Crystal & Symmetry & System & Functional & Remark & Result \\
\hline
amorphous In-Ga-Zn-O (In:Ga:Zn = 10:1:1) & - & O atom (bonded to 4 In; 3.05 Å from the defect) at interstitial H (charge +1; as a hydroxyl; nearest metals In at 2.7 Å, In at 2.7 Å, In at 2.7 Å, In at 3.2 Å and In at 3.2 Å) & r2SCAN meta-GGA & such values missed their lab check; a learned potential made the glass; the structure isn't a minimum in HSE06 & ¹⁷O NMR quadrupolar coupling parameter C_Q 2.41 MHz; EFG tensor asymmetry 0.87 \\
Re + Ir system (two neutral atoms in free space) & - & ΔE = E$_{pair}$ − ΣE_atom, lowest electronic state identified & scalar-relativistic CCSD(T) & not checked against measurements; lacks spin-orbit coupling, which matters here; less sure, as one determinant describes the pair poorly & V(r = 1.3 Å) 64.48 eV; V(r = 2 Å) -2.348 eV \\
AlCpCl adsorbed on Al-terminated NiAl(100) & - & - & RPBE//rev-vdW-DF2 & the same calculation in rev-vdW-DF2 missed its lab check; an adsorbate's ring lies on the surface, and has nearly left its metal & formation energy relative to Al(s), CH$_4$(g), HCl(g) and H$_2$(g) 4.35 eV \\
near-interfacial V_O in an amorphous HfO$_2$/Al$_2$O$_3$ bilayer, both layers amorphous & - & distance to interface 1 = 0.1 Å, in a-Al$_2$O$_3$, neighbors 1 × Al, 2 × Hf, E$_F$ − E$_{VBM}$(a-HfO$_2$) = 0, μ from the O$_2$ molecule & r2SCAN meta-GGA & one site in one model; a nearby site is lower; a lower state of another sort isn't counted; not checked against measurements & defect formation energy E$_f$ for q = +1 3.80 eV \\
monoclinic hafnia & P2$_1$/c, #14 & Nb-for-Hf substitution complexed with a Si-for-Hf substitution, N↑ − N↓ equivalent to 0 μB at q = +1 and 1 μB at q = 0 & DD-r2SCAN & such barriers missed their lab check, and real ones can be far lower & non-radiative electron-capture barrier by Marcus theory, starting from charge state +1 0.37 eV \\
reaction 3 HfCpCl3(g) + 5 NH3(g) → Hf3N4(s) + 3 CpH(g) + 3/2 H2(g) + 1/2 N2(g) + 9 HCl(g) & - & - & optB88-vdW//rev-vdW-DF2 & this method missed its lab check, putting depositions too far uphill & electronic reaction energy ΔE$_r$ 9.01 eV; Δ$_r$G at 200 °C, p$_i$ = 1 bar for every gas 4.39 eV; Δ$_r$G at 300 °C, p$_i$ = 1 bar for every gas 3.72 eV; Δ$_r$G at 400 °C, p$_i$ = 1 bar for every gas 3.04 eV \\
F$_2$ on the bare (0001) facet of hexagonal La$_2$O$_3$ & - & coverage 0.83 per nm², reacted: split into 2 × F (on La), 1 F-F bond opened & r2SCAN+rVV10 & - & shortest F_ads–La_surf bond distance 2.33 angstrom \\
reactant complex of the gas-phase abstraction Pt(MeCp)(CH3)3 + O → Pt(cyclo[C(CH2)CHCHCHCH])(CH3)3 + OH & - & spin triplet & r2SCAN-D4//ωB97X-D3(BJ) & not checked against measurements & enthalpy minus the summed enthalpies of the isolated reactants, all at 298 K -101.1 kJ mol⁻¹ \\